## Zn8SeTe7 [P-4m2]
BLYP+D3(BJ) results
hole mass (harmonic mean over directions): 0.199 m_e

## Li₂SrGeS₂Se₂ [C2, no. 5], (001) in-plane biaxial strain of +2%, no out-of-plane cell relaxation
RS-DDH results
calculated band gap: 3.06 eV

## zirconium ruthenium silicide Zr₂RuSi₂ [Immm, no. 71], +1% uniaxial strain parallel to [001]
GGA-PBEsol results
density of states within about 0.2 eV of the Fermi level: 0.567 states/eV per atom
energy relative to the unstrained cell: 1.437 meV/atom
uniaxial stress, positive in tension: 2.790 GPa

## Na2TiCrSe4 [P2/m]
r²SCAN results
remark: doubtful
density of states within about 0.2 eV of the Fermi level: 0.192 states/eV per atom

## CdBe₂S₂Se [Cmc2₁, no. 36]
r²SCAN results
volume: 18.3 Å³/atom

## KPN₂ [Fd-3m, no. 227]
HSE results
volume: 12.7 Å³/atom

## Cd4SSe3 [Pm], -1.6% biaxial strain in the (001) plane
HSE results
remark: without LO-TO splitting
top optical phonon: 267 cm-1

## SrV2O6 [C2/m]
GGA-PBEsol results
remark: doubtful
mean electron mass: 5.32 m_e